monoclinic hafnium oxide (space group P2₁/c), fluorine-sulfur pair (F_{O}–S_{O}), charge 0, spin 1/2, on the O site with 3 Hf at a mean 2.08 Å and the O site with 3 Hf at a mean 2.08 Å, about C1 symmetry, nucleus: Hf with 7 O at 2.05 to 2.27 Å, 3.49 Å from the atom with the most spin
functional: DD-PBE0 on HSE06 geometries
remark: this charge is never the stable one
N↑ − N↓ in the atom's Voronoi cell: 0.012 electrons

HfSiO4 (space group I41/amd), N on O's site next to P on Si's site, charge +1, spin 1/2, about Cs symmetry, nucleus: P with 3 O at 1.54 Å and 1 N at 1.63 Å, part of the defect, 1.63 Å from the atom with the most spin
functional: r2SCAN on HSE06 geometries
N↑ − N↓ in the atom's Voronoi cell: 0.009 electrons

hexagonal lanthanum oxide (space group P3̄m1), lanthanum-site scandium (Sc_{La}), charge +1, spin 1/2, about Cs symmetry, nucleus: La with 7 O at 2.30 to 2.74 Å, 2.74 Å from the atom with the most spin
functional: r2SCAN on HSE06 geometries
N↑ − N↓ in the atom's Voronoi cell: 0.007 electrons

β-silicon nitride (space group P6₃/m), silicon-site cadmium (Cd_{Si}), charge 0, spin 1, about Cs symmetry, nucleus: Cd with 4 N at 2.03 to 2.13 Å, part of the defect, 2.1 Å from the atom with the most spin
functional: DD-PBE0 on HSE06 geometries
N↑ − N↓ in the atom's Voronoi cell: 0.034 electrons

diamond cubic Si (space group Fd-3m), Se on Si's site next to interstitial O, charge +1, spin 1/2, about Cs symmetry, nucleus: Si with 3 Si at 2.33 to 2.35 Å and 1 Se at 2.59 Å, with the most spin, mean of 2 alike
functional: HSE06
remark: probably depends on the cell's size
N↑ − N↓ in the atom's Voronoi cell: 0.160 electrons
N_s↑ − N_s↓ in the atom's PAW sphere: 0.007 electrons
p-orbital spin population in the atom's PAW sphere: 0.056 electrons

4H-silicon carbide (space group P6₃mc), pair made of silicon-site vanadium and a vacant silicon site, 4H polytype, charge -2, spin 1/2, on the hexagonal site of Si and the quasi-cubic site of Si, about C1 symmetry, nucleus: Si with 4 C at 1.82 to 1.91 Å, 1.82 Å from the atom with the most spin
functional: HSE06
remark: the ground state is unsure
N↑ − N↓ in the atom's Voronoi cell: 0.007 electrons
N_s↑ − N_s↓ in the atom's PAW sphere: -0.003 electrons
p-orbital spin population in the atom's PAW sphere: -0.007 electrons
N_d↑ − N_d↓ in the atom's PAW sphere: 0.010 electrons

diamond-cubic germanium, bismuth-carbon pair (Bi_{Ge}–C_{Ge}), at the measured lattice, charge 0, spin 1/2, about C3v symmetry, nucleus: Ge with 4 Ge at 2.43 to 2.45 Å, 6.61 Å from the atom with the most spin, mean of 3 alike
functional: PBEsol on HSE06 geometries
N↑ − N↓ in the atom's Voronoi cell: 0.015 electrons

wurtzite aluminum nitride (space group P6₃mc), titanium-yttrium pair (Ti_{Al}–Y_{Al}), charge -1, spin 1, about Cs symmetry, nucleus: Ti with 5 N at 2.04 to 2.69 Å, part of the defect and with the most spin
functional: HSE06
N↑ − N↓ in the atom's Voronoi cell: 1.510 electrons
N_s↑ − N_s↓ in the atom's PAW sphere: 0.011 electrons
p-orbital spin population in the atom's PAW sphere: 0.011 electrons
N_d↑ − N_d↓ in the atom's PAW sphere: 1.375 electrons

HZO (HfZrO₄) (space group Pc), gallium-tungsten pair (Ga_{Hf}–W_{Hf}), polar orthorhombic phase, Hf and Zr in alternate (001) planes, charge -1, spin 1, about C1 symmetry, nucleus: Hf with 7 O at 2.04 to 2.26 Å, 3.53 Å from the atom with the most spin
functional: DD-PBE0 on HSE06 geometries
N↑ − N↓ in the atom's Voronoi cell: 0.003 electrons

baddeleyite (zirconia), zirconium-site manganese (Mn_{Zr}), charge +2, spin 1/2, about C1 symmetry, nucleus: Zr with 7 O at 2.03 to 2.33 Å, 3.94 Å from the atom with the most spin
functional: PBEsol on HSE06 geometries
remark: the ground state is unsure; may be spin-contaminated
N↑ − N↓ in the atom's Voronoi cell: 0.018 electrons

zinc-blende GaP (space group F-43m), Hg on Ga's site, charge 0, spin 1/2, about Cs symmetry, nucleus: Hg with 4 P at 2.47 to 2.54 Å, part of the defect, 2.54 Å from the atom with the most spin
functional: HSE06
remark: probably depends on the cell's size; sensitive to the k-mesh
N↑ − N↓ in the atom's Voronoi cell: 0.052 electrons
N_s↑ − N_s↓ in the atom's PAW sphere: -0.005 electrons
p-orbital spin population in the atom's PAW sphere: 0.023 electrons
N_d↑ − N_d↓ in the atom's PAW sphere: 0.024 electrons

alpha-quartz SiO2 (space group P3221), Cd on Si's site, charge +1, spin 3/2, about C1 symmetry, nucleus: Si with 4 O at 1.59 to 1.66 Å, 3.78 Å from the atom with the most spin
functional: PBEsol on HSE06 geometries
remark: a lower, rearranged state exists
N↑ − N↓ in the atom's Voronoi cell: -0.007 electrons

zincblende SiGe, tin-vacancy pair (Sn_{Ge}–Va_{Si}), an ordered alloy, charge 0, spin 1, about C3v symmetry, nucleus: Si with 4 Ge at 2.40 Å, 6.09 Å from the atom with the most spin, mean of 6 alike
functional: DD-PBE0 on HSE06 geometries
remark: the ground state is unsure; probably depends on the cell's size
N↑ − N↓ in the atom's Voronoi cell: 0.014 electrons

zincblende gallium arsenide, gallium-vacancy pair (Ga_{As}–Va_{As}), charge +2, spin 1/2, about Cs symmetry, nucleus: Ga with 1 Ga at 2.35 Å and 2 As at 2.43 to 2.44 Å, 2.35 Å from the atom with the most spin
functional: HSE06
remark: probably depends on the cell's size
N↑ − N↓ in the atom's Voronoi cell: -0.004 electrons
N_s↑ − N_s↓ in the atom's PAW sphere: -0.005 electrons
p-orbital spin population in the atom's PAW sphere: -0.006 electrons
N_d↑ − N_d↓ in the atom's PAW sphere: 0.006 electrons

tetragonal SrTiO3 (space group I4/mcm), Pt on Ti's site, charge +1, spin 1/2, about C1 symmetry, nucleus: Ti with 6 O at 1.84 to 2.07 Å, 3.98 Å from the atom with the most spin
functional: r2SCAN on HSE06 geometries
remark: some of the distortion may be the host's own
N↑ − N↓ in the atom's Voronoi cell: -0.004 electrons

rutile tin dioxide (space group P4₂/mnm), nitrogen-zinc pair (N_{O}–Zn_{Sn}), charge 0, spin 1/2, about C1 symmetry, nucleus: Sn with 6 O at 2.02 to 2.27 Å, 3.12 Å from the atom with the most spin
functional: PBEsol on HSE06 geometries
N↑ − N↓ in the atom's Voronoi cell: 0.014 electrons